Computed values

According to r2SCAN, PtSn₂ on InGaAs₂(110) has an interface energy of 0.71 J/m². At the r²SCAN+rVV10 level, the LaScO₃(001) (orthorhombic perovskite structure)/Ta(110) interface (remark: this method failed a lab check: a work of adhesion's change between two substrates) shows a work of separation of 2.31 J/m², a work of adhesion (at most twice the metal's surface energy) of 2.31 J/m² and a contact angle of 101 degrees. At the r2SCAN level, crystalline Hf3Nb on amorphous Al2O3 with 4.5 O/nm² between them (remark: a learned potential made the glass) shows a work function of the parted electrode of 3.895 eV and a unrelaxed work of separation of 2.690 J/m². At the r²SCAN+rVV10 level, NiBr₂(0001) grown on InSe(0001) (P-6m2) shows a work of separation of 0.21 J/m², a shortest distance across of 3.66 Å and an interface dipole of -0.08 eV. At the r2SCAN level, the interface between Hf₀.₈Nb₀.₂O₂.₁ and 4H-SiC (remark: a learned potential made the glass) shows an insulator density of 7.514 g/cm³ and an insulator's optical permittivity of 4.025. At the r²SCAN+rVV10 with HSE06 band edges level, a ZnTe(110)/InP(110) heterostructure shows a valence offset (film less substrate) of 0.29 eV and a conduction offset (film less substrate) of 0.94 eV. At the r²SCAN+rVV10 level, Co₂Si(001) grown on MoSe₂(0001) shows a shortest distance across of 2.31 Å and an interface dipole of 0.13 eV. At the r²SCAN+rVV10 with HSE06 band edges level, the Zr(0001)/Cu₂WS₄(001) interface (remark: this method failed a lab check: a barrier's change between two metals on one substrate) shows an electron barrier of 0.82 eV and a hole barrier of 1.48 eV. At the r2SCAN level, a crystalline V₃Al gate on HfO₂, interfacial oxygen 7 nm⁻² (remark: a learned potential made the glass; this method failed its lab check) shows an effective work function of 4.084 eV. According to r²SCAN+rVV10, BaO₂(001) grown on Ag₂O₃(010) has a work of separation of 0.87 J/m², a shortest distance across of 2.48 Å and an interface dipole of -1.71 eV. According to a dielectric-dependent hybrid + SOC, the Sr₀.₅Pb₀.₅Zr₀.₂₅Ti₀.₇₅O₃/CaSn₀.₇₅Zr₀.₂₅O₃ heterojunction on Sr₀.₅Pb₀.₅Zr₀.₂₅Ti₀.₇₅O₃(001) has a hole barrier from the first layer into the second of 1.813 eV, a calculated first layer's gap of 2.643 eV and a calculated second layer's gap of 5.751 eV. At the r²SCAN+rVV10 level, the AlF₃(11−20) (rhombohedral trifluoride structure)/Li(110) interface shows a spacing of 0.86 Å.